Calculated properties

crystal	space group	case	theory	remark	substitution energy E_sub [eV]
beta-Ge3N4	-	Ga atom occupying a Ge lattice site (GaGe), 1/12 substitution	PET-OMat-S+D3(BJ) (machine-learned potential)	-	0.63
Bi2Sb2STe5	Cm, monoclinic	Mg atom occupying a Sb lattice site (MgSb) (site 1 of 2), 1/6 substitution	DFT (LDA)	doubtful: it includes the strain energy of another functional's geometry	-0.95
gamma-GaSe	-	As atom occupying a Se lattice site (AsSe) (site 2 of 2), 1/14 substitution	revPBE+D3(BJ)	doubtful: it includes the strain energy of another functional's geometry	1.43
MgCd3S4	R3m, rhombohedral	Cu atom occupying a Mg lattice site (CuMg), 1/4 substitution	DFT-PBE	doubtful: it includes the strain energy of another functional's geometry	3.47